* adsorbed OC(O)C(O)CC(O)O on Cu(111): rev-vdW-DF2 smallest bond length between O of the adsorbate and Cu of the surface 2.01 angstrom, smallest bond length between C of the adsorbate and Cu of the surface 1.97 angstrom, length of the longest O-C bond within the adsorbed species 1.39 angstrom, longest C-C bond length in the adsorbate 1.54 angstrom